ωB97M-V//ωB97X-D3(BJ) predicts that the gas-phase dissociative electron attachment e⁻ + dmamp → CH2NMe2⁻ + Me2CO (parent molecule: 1-dimethylamino-2-methyl-2-propoxyl radical) (remark: not checked against measurements) has a thermochemical threshold energy at 0 K of 0.04 eV.
CCSD(T)//ωB97X-D3(BJ) predicts that Cl⁻ formation from gaseous NbCl3 by electron-induced ion-pair dissociation, leaving NbCl2⁺ (remark: not checked against measurements) has a thermochemical threshold energy at 0 K of 8.86 eV.